Formula & Symmetry & Theory & Remark & Result & experimental value \\
\hline
MgInTiS4 & Imma & DFT (r2SCAN) & has imaginary modes; may be too low, without LO-TO splitting & highest phonon frequency 387 cm-1 & - \\
FeNi5 & Cmmm & DFT (r2SCAN) & - & highest phonon frequency 301 cm-1; mean phonon frequency 212 cm-1; Debye temperature of the mean phonon frequency 407 K; widest phonon gap 0 cm-1; zero point energy 39.5 meV/atom; isochoric specific heat at 298 K 0.391 J/(g K) & - \\
AgRu(PO4)2 & C2/m & DFT (r2SCAN) & may be too low, without LO-TO splitting & highest phonon frequency 1160 cm-1 & - \\
calcite calcium carbonate & R-3c & DFT (r2SCAN) & - & highest phonon frequency 1560 cm-1; highest longitudinal phonon frequency at gamma 1560 cm-1; mean phonon frequency 543 cm-1; Debye temperature of the mean phonon frequency 1042 K; widest phonon gap 315 cm-1; zero point energy 101.0 meV/atom & Debye temperature 495 K (298 K, from elastic constants, sound velocities) \\
AgAlCr4S8 & F-43m & DFT (r2SCAN) & - & highest phonon frequency 423 cm-1; highest longitudinal phonon frequency at gamma 416 cm-1; mean phonon frequency 253 cm-1; Debye temperature of the mean phonon frequency 484 K; widest phonon gap 13 cm-1; zero point energy 47.0 meV/atom & - \\
Ba4GaTaO8 & Cmmm & DFT (r2SCAN) & - & highest phonon frequency 762 cm-1; mean phonon frequency 271 cm-1; Debye temperature of the mean phonon frequency 520 K; widest phonon gap 68 cm-1; zero point energy 50.4 meV/atom; isochoric specific heat at 298 K 0.317 J/(g K) & - \\
Ce3(BO3)2Cl3 & P63/m & r2SCAN+U & - & highest phonon frequency 1352 cm-1; highest longitudinal phonon frequency at gamma 1328 cm-1; mean phonon frequency 388 cm-1; Debye temperature of the mean phonon frequency 745 K; widest phonon gap 270 cm-1; zero point energy 72.2 meV/atom & - \\
Sr2MgRhO6 & I4/m & DFT (r2SCAN) & may be too low, without LO-TO splitting & highest phonon frequency 759 cm-1 & - \\
Cs2NbI2Br4 & I4/mmm & r2SCAN+rVV10 & may be too low, without LO-TO splitting & highest phonon frequency 246 cm-1 & - \\
Mg4ZrN4 & P-1 & DFT (r2SCAN) & - & highest phonon frequency 776 cm-1; highest longitudinal phonon frequency at gamma 776 cm-1; mean phonon frequency 376 cm-1; Debye temperature of the mean phonon frequency 722 K; widest phonon gap 12 cm-1; zero point energy 70.0 meV/atom & - \\
CuAlOSe & P4/nmm & DFT (r2SCAN) & has imaginary modes; may be too low, without LO-TO splitting & highest phonon frequency 703 cm-1 & - \\
PtGaO4 & I41md & DFT (r2SCAN) & may be too low, without LO-TO splitting & highest phonon frequency 754 cm-1 & - \\
magnesium sesquicarbide (Mg2C3) & C2/m & DFT (r2SCAN) & - & highest phonon frequency 1879 cm-1; highest longitudinal phonon frequency at gamma 1879 cm-1; mean phonon frequency 502 cm-1; Debye temperature of the mean phonon frequency 962 K; widest phonon gap 506 cm-1; zero point energy 93.3 meV/atom & - \\
AgTeO4 & P2_1/c & DFT (r2SCAN) & may be too low, without LO-TO splitting & highest phonon frequency 752 cm-1 & - \\
Ca3In2As4 & Pnnm & r2SCAN+rVV10 & - & highest phonon frequency 260 cm-1; highest longitudinal phonon frequency at gamma 260 cm-1; mean phonon frequency 146 cm-1; Debye temperature of the mean phonon frequency 281 K; widest phonon gap 0 cm-1; zero point energy 27.2 meV/atom & - \\
SrVMoO6 & P1 & r2SCAN+U & - & highest phonon frequency 839 cm-1; highest longitudinal phonon frequency at gamma 839 cm-1; mean phonon frequency 368 cm-1; Debye temperature of the mean phonon frequency 705 K; widest phonon gap 19 cm-1; zero point energy 68.4 meV/atom & - \\